DFT results

DD-RSH-CAM gives interstitial fluorine (F(i)) in tetragonal lead titanate in No. 99 (remark: a lower state may be missing; the guest may have taken a host atom's site; this method missed its lab check) a transition level (+/-) above Ev of 1.30 eV and a transition level (+/-) below Ec of 2.58 eV.
HISS predicts that N_O in a-Ga2O3 (O site, d(Ga–O) = 1.86, 1.90, 1.92 Å in the defect-free cell) (remark: a learned potential made the glass; not checked against measurements, and a related check on crystals missed; a single hole may be bound too weakly; one site in one model) has a donor level (+/0) below Ec of 1.79 eV, an acceptor level (0/-) below Ec of 1.86 eV, a donor level (+/0) above Ev of 2.54 eV and an acceptor level (0/-) above Ev of 2.47 eV.